DFT results

Within DD-r²SCAN, silicon-site vanadium in β-Si3N4 (charge-state-specific ground-state geometry) (remark: not checked against measurements) is found to have a transition level above valence band (+1/0) of 1.49 eV, a pressure coefficient of the transition level's height above the valence band (+1/0) of 13 meV/GPa and a pressure coefficient of the transition level's depth below the conduction band (+1/0) of 1 meV/GPa.
Within HSE06 on r²SCAN geometries, an H atom (neighbours Ga at 1.58 Å (which has 3 O); nearest O at 2.49 and 2.67 Å) at an O vacancy holding one H (charge -1; as H on metal; the missing O was bonded to 1 In and 2 Ga; nearest metals Ga at 1.9 Å, In at 2.5 Å, Ga at 2.7 Å, In at 3.0 Å and In at 3.6 Å) in non-crystalline In–Ga–Zn oxide with [In]:[Ga]:[Zn] = 1:2:1 (remark: such values missed their lab check, which had only other elements; a learned potential made the glass; metals trap two of the electrons, and in HSE06 such forms are almost never as stable as charge +1; includes a lasting rearrangement of the glass) is found to have a quadrupole coupling C_Q of ²H of 0.069 MHz and a field-gradient asymmetry η of 0.03.
Within r2SCAN meta-GGA, H interstitial in amorphous In-Ga-Zn-O (In:Ga:Zn = 2:3:1) (charge +1, hydroxyl O bonded to Ga at 2.03, 2.05 and 2.28 Å, next O at 1.96 Å from H) (remark: a learned potential made the glass; this method's wavenumbers just missed their lab check) is found to have a harmonic O-H stretch wavenumber of 3477 cm-1, a O-H bond length of 0.978 Å and a Bader charge of H of 0.59 e.
Within RPBE//rev-vdW-DF2, the reaction Ru(acac)2(CO)2* → Ru(acac)(CO)2* + acac* on Ru/Si-terminated CsCl-type RuSi(110) (acac: acetylacetonate) (remark: this method puts whole depositions too far uphill) is found to have a reaction energy (each species adsorbed separately) of -0.94 eV.
A free-standing 1.21 nm thick (110) film of NiAl (Pm-3m) (6 atomic layers, with 8.6 Cl atoms/nm² adsorbed in an ordered layer on the top face) was studied in RPBE on rescaled r²SCAN geometries, where its density of states at the Fermi level (per atom of the conductor) equals 0.502 states/(eV atom).
the aqueous conversion of [Si(C4H4O5)(OH)3]⁻ (trigonal bipyramidal, singlet, ligand bound by 1 alcohol O and 1 carboxyl O, protonated at carboxyl O) to [Si(C4H3O5)(OH)2]⁻ (square pyramidal, singlet, ligand bound by 1 alcohol O and 2 carboxyl O) (balanced by liquid water; ligand, in any protonation state: L-malate) was studied in r²SCAN-D4/SMD//B3LYP-D4 with no outer waters (remark: not checked against measurements), where its standard Gibbs energy change at 25 °C equals 21.3 kJ/mol.
polar orthorhombic Hf0.5Zr0.5O2 (space group 29) with a cation-site Ce fraction of 12.5% ((001) thin film under -2% epitaxial strain, equal biaxial, one Hf14Zr14Ce4O64 SQS supercell, single-domain, Cartesian 1 along the longest lattice vector of the polar cell, 3 along +P with fluorite as the zero of polarization) was studied in DFT-LDA (remark: not checked against measurements), where its piezoelectric constant d33,f of a clamped film (along its normal) equals -2.50 pm/V.
The reaction MoF6 → MoF5* + F* at a full inhibitor layer of (dimethylamino)trimethylsilane (bound by SiMe3(NMe2) + H* → SiC3H9* + C2H7N; 2.8 per nm²) on amorphous SiO2 surface with an OH density of 4.1 nm⁻² (in-plane cell area 1.45 nm², pressure of the gas 10 Pa) was studied in transition-state theory on rev-vdW-DF2//r²SCAN+rVV10 (remark: not checked against measurements; from a constrained structure, not a true saddle; includes a rearrangement of the surface; one patch of a glass that a learned potential made; the product can fall back, so it assumes a further step that takes 1 s; the slab has a lower form; with estimated vibrations), where its log10 of the net rate per site in s⁻¹, ignoring competing reactions (250 °C) equals -18.5, its log10 of the net rate per site in s⁻¹, ignoring competing reactions (400 °C) equals -17.1 and its log10 of the net rate per site in s⁻¹, ignoring competing reactions (550 °C) equals -16.2.
Within LAK on r²SCAN geometries, interstitial H (charge 0; as unbonded H; nearest metals Ga at 2.2 Å, Ga at 2.9 Å, Ga at 3.0 Å, Ga at 3.1 Å and Ga at 3.1 Å) in non-crystalline In-Ga oxide of metal composition In:Ga = 1:5 (remark: not checked against measurements; a learned potential made the glass; this form is never the stable one in HSE06) is found to have a standard deviation of the whole ESR pattern from In, Ga and H hyperfine splittings of 22.6 mT, a standard deviation of the whole ESR pattern from In, Ga and H hyperfine splittings (without the nucleus that adds most) of 5.0 mT and a participation ratio of the spin (as a share of a cell of about 180 atoms) of 0.016.
an O vacancy near the interface of amorphous Al2O3 on amorphous InGa3Zn2O8 (1.2 Å into the amorphous Al2O3 from interface 1, total charge +1, reaction: H in the O vacancy → the vacancy + H on a nearby anion) was studied in HISS (remark: one path at one site in one model; not checked against measurements), where its forward barrier equals 1.45 eV, its reverse barrier equals 1.31 eV and its reaction energy (final less initial state) equals 0.14 eV.
Within r²SCAN+rVV10//rev-vdW-DF2, surface-bound CHCHCHCCH on silicon-terminated NiSi2(111) (remark: the same calculation in rev-vdW-DF2 missed its lab check) is found to have a formation energy (against CH4(g) and H2(g)) of 6.95 eV.
the gas-phase dissociation InCl2(OSiH3)⁺ → InCl2 + SiH3O⁺ (rearranged) was studied in ωB97M-V//ωB97X-D3(BJ) (remark: not checked against measurements; the ion is at best metastable), where its dissociation energy at 0 K equals -0.25 eV.
An In atom (neighbours O at 2.12, 2.15, 2.19, 2.26 and 2.32 Å; nearest metal Zn at 3.04 Å; 2.18 Å from the defect) with the most spin in its sphere at an O vacancy (charge +1; the missing O was bonded to 2 In and 3 Zn; nearest metals Zn at 1.9 Å, In at 2.2 Å, Zn at 2.4 Å, Zn at 2.6 Å and In at 2.6 Å) in non-crystalline In-Zn oxide of metal composition In:Zn = 1:1 was studied in LAK on r²SCAN geometries (remark: not checked against measurements; a learned potential made the glass; it may ionize in a larger cell; the isotropic part lacks core polarization; this form is never the stable one in HSE06), where its isotropic ¹¹⁵In hyperfine coupling equals 1727 MHz, its principal ¹¹⁵In hyperfine value (smallest in size) equals 1663 MHz, its principal ¹¹⁵In hyperfine value (middle in size) equals 1666 MHz and its principal ¹¹⁵In hyperfine value (largest in size) equals 1853 MHz.
the V-Zn compound VZn3 (Pm-3m) was studied in optB88-vdW//rev-vdW-DF2 (remark: not checked against measurements), where its harmonic free energy of formation at 200 °C equals -0.006 eV/atom, its harmonic free energy of formation at 300 °C equals 0.003 eV/atom and its harmonic free energy of formation at 400 °C equals 0.012 eV/atom.
Within scalar-relativistic r²SCAN, an isolated neutral H–W atom pair (lowest electronic state found, positive when W carries the partial positive charge) is found to have a dipole moment (1.3 Å apart) of 1.31 D and a dipole moment (1.4 Å apart) of 1.43 D.
Within HSE06 hybrid DFT, Be_{C} in 4H-SiC (P6_3mc) (C k-site, spin moment 2 μB at q = +2, 3 μB at q = +1, not the ground-state structure at q = +2 but a metastable one) (remark: it has rearranged away from the named sites; one charge is never the lowest (negative U); such values missed their lab check) is found to have a relaxation energy (charge +2, from the geometry of charge +1) of 1.09 eV and a relaxation energy (charge +1, from the geometry of charge +2) of 1.15 eV.